Simulation summary

Task: estimate the r²SCAN+U result for LiNbO3-type MnSnO3.
Answer: density ρ 6.23 g/cm3 and E_compound − E_competing phases 14 meV per atom